Computed values

TiVO4 (I-4m2) / CHGNet 0.3.0 (machine-learned potential) / elastic constant C11 182.9 GPa / elastic constant C12 213.1 GPa / elastic constant C13 119.1 GPa / elastic constant C33 154.7 GPa / elastic constant C44 27.65 GPa
tetragonal Co₂Rh₅Pt (I4/mmm, #139) / PET-OMat-S (machine-learned potential) / bulk modulus 200 GPa